Computed values

Task: estimate the hybrid DFT (HSE06) result for a neutral Sc vacancy in Sc2WBiO8 in Cmmm (24-atom cell, from the pure elements) (remark: doubtful: it includes the strain energy of another functional's geometry).
Answer: formation energy E_f 13.57 eV